- (110)-oriented CuScBaTe3 surface in P21/m, monoclinic, t_film = 7.6 Å: PBEsol ionization potential (IP) 4.2 eV
- TaMoSe4, sheet: SG4 ionization potential (IP) 5.3 eV
- 2H-CdI2 in P-3m1, sheet, 1 layer: r²SCAN ionization potential (IP) 6.6 eV
- GeBiSbTe4 in C2/m, monoclinic, free-standing 2D crystal, 1L: HSE06@PBE ionization potential (IP) 5.2 eV